Simulation summary

According to r2SCAN+rVV10, trigonal Eu3Au2Zn2Sb4 in #164 (remark: the magnetic order is undecided) has a net magnetic moment μ of 0.00 Bohr magnetons per atom.

At the HSE06 hybrid DFT level, triclinic Li2LuYO4 in #2 shows a net magnetic moment μ of 0.00 Bohr magnetons per atom.